r²SCAN predicts that an In atom (with a share of the trapped electrons; neighbours O at 2.20, 2.26, 2.30 and 2.33 Å; nearest metal Zn at 2.67 Å; 1.78 Å from the defect) at an O vacancy holding one H (charge -1; as H on metal; the missing O was bonded to 1 In, 1 Ga and 1 Zn; nearest metals In at 1.8 Å, Zn at 1.9 Å, Ga at 2.1 Å, In at 2.7 Å and In at 3.5 Å) in InGaZnO4 in the amorphous state (remark: such values missed their lab check, which had only other elements; a learned potential made the glass; it may ionize in a larger cell; metals trap two of the electrons, and in HSE06 such forms are almost never as stable as charge +1) has a ¹¹⁵In NQCC (C_Q) of -289 MHz and a η (EFG) of 0.32.